Simulation summary

Crystal	Case	Theory	Remark	log₁₀ of the elementary-step rate constant in s⁻¹ once the molecule has reached the bond, at 25 °C	log₁₀ of the pseudo-first-order rate constant per bond in s⁻¹, in equilibrium with gas at 1 bar and 25 °C
a-SiC:H with 42 at.% H (modeled as Si40C44H60)	reaction Si-CH3 + H2S → Si-SH + CH4 of one molecule with one Si-CH3 bond, at a representative 1.86 Å Si–C bond, with the attacked Si coordinated by 4 C, and the leaving C by 3 H and 1 Si at 107°, 113° and 114° to that bond	transition-state theory on r²SCAN+rVV10	not checked against measurements; the glass is a bond-switching model; may be several orders of magnitude too high; the highest of 2 saddles; no tunnelling or back reaction	-31.8	-40.8